| Crystal | Case | Method | Remark | Initial-state Zn 1s core-level binding energy shift relative to the Zn average in the defect-free film [eV] | Initial-state zinc 1s core-electron binding energy minus that of the same atom without the defect [eV] |
|---|---|---|---|---|---|
| a-Ga-Zn-O (cation ratio Ga:Zn = 1:2) | Zn atom (bonded to 4 O; 2.20 Å from the defect) at an O vacancy (charge +2; the missing O was bonded to 4 Zn; nearest metals Zn at 2.2 Å, Zn at 2.6 Å, Zn at 2.8 Å, Ga at 3.1 Å and Zn at 3.3 Å) | r²SCAN | not checked against measurements; a learned potential made the glass; includes a lasting rearrangement of the glass; without the cell's charged background, about 0.2 eV higher per unit of positive charge; with the core hole its sign may differ | 0.41 | 0.31 |
| a-In-Zn-O (cation ratio In:Zn = 1:3) | Zn atom (bonded to 4 O; 3.19 Å from the defect) at an O vacancy holding one H (charge +1; as H on metal; the missing O was bonded to 2 In and 2 Zn; nearest metals Zn at 1.9 Å, Zn at 2.2 Å, In at 2.4 Å, In at 2.4 Å and Zn at 3.1 Å) | r²SCAN | not checked against measurements; a learned potential made the glass; without the cell's charged background, about 0.2 eV higher per unit of positive charge; with the core hole its sign may differ | 0.22 | 0.06 |
| a-Ga-Zn-O (cation ratio Ga:Zn = 1:5) | Zn atom (bonded to 3 O; to 4 O without the defect; 2.71 Å from the defect) at interstitial H (charge +1; as a hydroxyl; nearest metals Zn at 2.5 Å, Zn at 2.6 Å, Zn at 2.6 Å, Zn at 2.7 Å and Zn at 2.7 Å) | r²SCAN | not checked against measurements; a learned potential made the glass; includes a lasting rearrangement of the glass; without the cell's charged background, about 0.2 eV higher per unit of positive charge; with the core hole its sign may differ | 0.61 | 0.31 |
| amorphous In-Zn oxide (In:Zn = 1:5) | Zn atom (with a share of the trapped electrons; neighbours O at 2.05, 2.08 and 2.34 Å; H at 2.16 Å; nearest metal Zn at 2.52 Å; 1.7 Å from the defect) at an O vacancy holding one H (charge -1; as H on metal; the missing O was bonded to 1 In and 3 Zn; nearest metals Zn at 1.7 Å, Zn at 1.9 Å, In at 2.1 Å, Zn at 2.6 Å and Zn at 2.9 Å) | r²SCAN | not checked against measurements; a learned potential made the glass; it may ionize in a larger cell; metals trap two of the electrons, and in HSE06 such forms are almost never as stable as charge +1; without the cell's charged background, about 0.2 eV higher per unit of positive charge; with the core hole its sign may differ | 0.62 | -0.26 |